First-principles data

SnCu2Ca (space group No. 166), at the lattice parameters of CaPd2Sn
functional: r2SCAN+rVV10
N(E) within ~0.2 eV of E_F: 0.210 states/eV per atom

Sc4In3N7 (space group R3m), -4.5% uniaxial strain along [0001]
functional: r2SCAN
calculated E_g^dir: 1.936 eV

RhPdZnAl (space group P4mm)
functional: optB88-vdW
N(E) within ~0.2 eV of E_F: 0.319 states/eV per atom
mean Fermi speed: 5.806 10⁵ m/s

CuAl (space group No. 11)
functional: LDA
N(E) within ~0.4 eV of E_F: 0.262 states/eV per atom

FeNi2Te4 (space group C2/m), at 5 GPa
functional: PBEsol
lowest ω_opt(Γ) (< 0 if imaginary): 57.50 1/cm

AgHg2InS4 (space group I-42m), +2% uniaxial strain along [001]
functional: HSE06
calculated E_gap: 0.9 eV

BiAu2Cs4Sb (space group No. 38)
functional: HSE06
speed of sound (shear waves, polycrystal): 0.857 km s⁻¹
θ_D^el: 81.06 K

BaMgPH (space group P63mc), -3% biaxial strain in the (0001) plane
functional: WC
lowest ω_opt(Γ) (< 0 if imaginary): 69.19 1/cm